The (001) surface of scheelite-type LiScF₄ (5.0 Å film) was studied in DFT-HSE06, where its surface energy equals 0.33 J m-2.